Simulation summary

monoclinic HfO2 (space group P21/c), Nb on Hf's site next to S on O's site, charge 0, spin 1/2, on the O site with 3 Hf at a mean 2.08 Å, about C1 symmetry, nucleus: Nb with 6 O at 2.09 to 2.23 Å and 1 S at 2.31 Å, part of the defect and with the most spin; DD-PBE0 on HSE06 geometries (remark: transition-metal guests' couplings missed their lab check; much of the isotropic part may be the PAW potential's error; the PAW potential put a test molecule's isotropic part far off; the orbital term is left out, and may be large); isotropic ⁹³Nb hyperfine coupling a: -213 MHz
4H-SiC, point defect Nb_Si, 4H polytype, charge 0, spin 1/2, on the quasi-cubic site of Si, about C1 symmetry, nucleus: Nb with 4 C at 2.02 to 2.12 Å, part of the defect and with the most spin; r2SCAN on HSE06 geometries (remark: transition-metal guests' couplings missed their lab check; not fully relaxed; much of the isotropic part may be the PAW potential's error; the PAW potential put a test molecule's isotropic part far off; the orbital term is left out, and may be large; in a test radical the isotropic part was over 25% off the all-electron value); isotropic ⁹³Nb hyperfine coupling a: -160 MHz